elementary step Zn(C$_{2}$H$_{5}$)$_{2}$* → Zn(C$_{2}$H$_{5}$)* + C$_{2}$H$_{5}$* on Ru(0001) at an Cl precoverage of 5.9 nm⁻², 1.02 nm² surface supercell; RPBE//rev-vdW-DF2 (remark: no saddle was found on the path; the clean surface's value is doubtful); shift in the gas-referenced energy maximum of the proposed path relative to the clean surface 0.48 eV
Mo((CH$_{3}$)$_{3}$CN)2Cl$_{2}$(ads) → Mo((CH$_{3}$)$_{3}$CN)2Cl(ads) + Cl(ads) on the Mo(110) surface precovered with 24.0 B atoms per nm², 1.75 nm² surface supercell; rev-vdW-DF2 (remark: this method missed its lab check on clean surfaces' barriers; the barrier may be far too high, as the path may not begin at the reactant's lowest pose; the search may have missed a lower arrangement of the layer; no saddle was found on the path; the clean surface's value is doubtful); shift in the gas-referenced energy maximum of the proposed path relative to the clean surface 2.92 eV
dissociation of adsorbed SiH$_{2}$I$_{2}$ into adsorbed SiHI$_{2}$ and H on the Co-covered, Si-terminated CoSi$_{2}$(111) surface (5.4 Co nm⁻²), 1.12 nm² surface supercell; optB88-vdW//rev-vdW-DF2 (remark: the same calculation in rev-vdW-DF2 missed its lab check on clean surfaces' barriers; no saddle was found on the path; it binds differently on the clean surface; the clean surface's value is doubtful); shift in the gas-referenced energy maximum of the proposed path relative to the clean surface -2.46 eV
the reaction Ni(PF3)4* → Ni(PF3)3* + PF3* on Ni/Si-terminated NiSi(111) precovered with 2.6 N(CH3)2 per nm², 1.54 nm² cell; rev-vdW-DF2 (remark: this method missed its lab check on clean surfaces' barriers; the clean surface was searched harder than the layer; no saddle was found on the path); shift in the gas-referenced energy maximum of the proposed path relative to the clean surface 0.21 eV